Calculated properties

amorphous SiO2 with 4.1×10¹⁴ OH/cm², reaction O-H* + O-SiH(NMe2)2* → (O)2SiH(NMe2)* + HNMe2 (later ligand exchange; following O-H* + SiH(NMe2)3 → O-SiH(NMe2)2* + HNMe2; the grafted Si is bonded to one O of the surface), 1.45 nm² cell; r²SCAN+rVV10 (remark: this method missed its lab check on barriers; one patch of a glass that a learned potential made); activation barrier 0.53 eV; reverse barrier (from the adsorbed products) 0.65 eV